First-principles data

DFT-PBEsol predicts that MgTiAu2 (space group P63/mmc) has a near-Fermi-level density of states (DOS, window half-width ≈ 0.2 eV) of 0.568 states/eV per atom, a GH of 44.04 GPa, a Young's modulus E in the Hill approximation of 118.3 GPa, an elastic stiffness coefficient c11 of 203.5 GPa, an elastic stiffness coefficient c12 of 76.87 GPa and an elastic stiffness coefficient c13 of 73.72 GPa.
r²SCAN+D3(BJ) predicts that trigonal Pt2 S1 Se5 Ta1 (space group P3m1, trigonal) (-0.8% equibiaxial strain in (0001)) has a near-Fermi-level density of states (DOS, window half-width ≈ 0.2 eV) of 0.235 states/eV per atom, a strain energy Es of 1.458 meV/atom and an avg. in-plane stress (+ = tension) of -1.389 GPa.
GAM predicts that tetragonal C1 N2 Nb2 V1 (space group I4/mmm, tetragonal) (constrained to the TiNb2CN2 lattice) has a near-Fermi-level density of states (DOS, window half-width ≈ 0.2 eV) of 0.542 states/eV per atom.
DFT-PBEsol gives tetragonal Mg3 Zr1 (space group P4/mmm, tetragonal) a near-Fermi-level density of states (DOS, window half-width ≈ 0.2 eV) of 0.613 states/eV per atom, an average vF of 4.818 10⁵ m/s, a polarization-averaged intraband plasma energy of 4.460 eV, a free-carrier plasma energy in the ab plane of 5.072 eV, a ρ × λ (directional average) of 13.88 10⁻¹⁶ Ω m² and a bulk resistivity × MFP, basal plane of 10.90 10⁻¹⁶ Ω m².
LDA+SOC gives tetragonal Cu4 Hf1 Sc1 (space group P4/mmm, tetragonal) a near-Fermi-level density of states (DOS, window half-width ≈ 0.2 eV) of 0.451 states/eV per atom.
hybrid DFT (HSE06) gives tetragonal niobium trialuminide (space group P4/mmm, tetragonal) a near-Fermi-level density of states (DOS, window half-width ≈ 0.2 eV) of 0.329 states/eV per atom and an average vF of 7.220 10⁵ m/s.
WC predicts that tetragonal Hf4 Rh1 Zn1 (space group P4/mmm, tetragonal) has a near-Fermi-level density of states (DOS, window half-width ≈ 0.2 eV) of 0.621 states/eV per atom.
DFT (r2SCAN) predicts that cubic As1 Ta3 (space group Pm-3n, cubic) (constrained to the V3As lattice) (remark: doubtful) has a near-Fermi-level density of states (DOS, window half-width ≈ 0.2 eV) of 0.319 states/eV per atom.
DFT (r2SCAN) gives orthorhombic B4 Mo1 Nb1 Ta2 (space group Amm2, orthorhombic) a near-Fermi-level density of states (DOS, window half-width ≈ 0.2 eV) of 0.294 states/eV per atom.
LDA+SOC gives rock-salt zirconium carbide (-3% equibiaxial strain in (110)) a near-Fermi-level density of states (DOS, window half-width ≈ 0.2 eV) of 0.147 states/eV per atom.
DFT (r2SCAN) gives cubic Al1 Co4 Ta1 (space group F-43m, cubic) (constrained to the TaNiCo4 lattice) a near-Fermi-level density of states (DOS, window half-width ≈ 0.2 eV) of 1.188 states/eV per atom.
rSCAN gives orthorhombic C1 Ge5 Sn2 (space group Cmm2, orthorhombic) (+0.8% equibiaxial strain in (100)) a near-Fermi-level density of states (DOS, window half-width ≈ 0.2 eV) of 0.108 states/eV per atom.
hybrid DFT (HSE06) gives tetragonal Nb1 Ru1 Ti1 (space group I4mm, tetragonal) a near-Fermi-level density of states (DOS, window half-width ≈ 0.2 eV) of 0.291 states/eV per atom, an average vF of 7.221 10⁵ m/s, a GH of 116.3 GPa, a Young's modulus E in the Hill approximation of 295.9 GPa, an elastic stiffness coefficient c11 of 411.7 GPa and an elastic stiffness coefficient c12 of 104.3 GPa.
DFT (r2SCAN) predicts that tetragonal iridium disulfide (space group P42/mnm, tetragonal) has a near-Fermi-level density of states (DOS, window half-width ≈ 0.2 eV) of 0.850 states/eV per atom.
DFT-PBEsol predicts that monoclinic As1 Bi1 La4 P1 Sb1 (space group P2/m, monoclinic) has a near-Fermi-level density of states (DOS, window half-width ≈ 0.2 eV) of 0.175 states/eV per atom, a GH of 34.73 GPa, a Young's modulus E in the Hill approximation of 88.20 GPa, a Poisson's ratio (Voigt–Reuss–Hill average) of 0.270, a speed of sound (longitudinal, polycrystalline) of 4.057 km s⁻¹ and a transverse sound velocity vt of the polycrystalline aggregate of 2.278 km s⁻¹.
DFT (r2SCAN) predicts that orthorhombic C1 Si6 Sn3 (space group Imm2, orthorhombic) (4 GPa) has a near-Fermi-level density of states (DOS, window half-width ≈ 0.2 eV) of 0.117 states/eV per atom.
DFT (r2SCAN) predicts that orthorhombic C2 Co1 Sc1 (space group Amm2, orthorhombic) (constrained to the YCoC2 lattice) has a near-Fermi-level density of states (DOS, window half-width ≈ 0.2 eV) of 0.421 states/eV per atom and an average vF of 2.618 10⁵ m/s.
optB86b-vdW gives BaAu3Ge (space group I4mm) a near-Fermi-level density of states (DOS, window half-width ≈ 0.2 eV) of 0.433 states/eV per atom.
DFT-PBEsol gives tetragonal Sn1 V2 (space group I4/mmm, tetragonal) (+1% equibiaxial strain in (100)) a near-Fermi-level density of states (DOS, window half-width ≈ 0.2 eV) of 0.662 states/eV per atom, an average vF of 3.298 10⁵ m/s, a strain energy Es of 2.290 meV/atom and an avg. in-plane stress (+ = tension) of 2.424 GPa.
hybrid DFT (HSE06) predicts that tetragonal Al1 Cu2 Rh1 (space group P4/mmm, tetragonal) has a near-Fermi-level density of states (DOS, window half-width ≈ 0.2 eV) of 0.209 states/eV per atom and an average vF of 8.218 10⁵ m/s.
WC gives TaRhIr2 (space group P4/mmm) a near-Fermi-level density of states (DOS, window half-width ≈ 0.2 eV) of 0.404 states/eV per atom and an average vF of 5.975 10⁵ m/s.
BEEF-vdW predicts that tetragonal Ag1 Al1 Zr6 (space group P4/mmm, tetragonal) (constrained to the MgZr6Al lattice) has a near-Fermi-level density of states (DOS, window half-width ≈ 0.2 eV) of 1.031 states/eV per atom.
BEEF-vdW predicts that rhombohedral Al1 As1 Ga1 N1 (space group R3m, rhombohedral) has a near-Fermi-level density of states (DOS, window half-width ≈ 0.2 eV) of 0.127 states/eV per atom.
HSE12s+SOC predicts that YNi3Cu2 (space group P6/mmm) (+0.75% biaxial strain in the (0001) plane) has a near-Fermi-level density of states (DOS, window half-width ≈ 0.2 eV) of 0.412 states/eV per atom, a strain energy Es of 1.074 meV/atom and an avg. in-plane stress (+ = tension) of 1.706 GPa.